DFT results

With PBEsol, we obtain for La4YLiS8 (space group I-4) (remark: doubtful: the cell and its end members may not have kept one structure) a ΔE$_{mix}$ vs. I-4 La$_{5}$LiS$_{8}$ and I-4 Y$_{5}$LiS$_{8}$ of 2.614 meV/atom.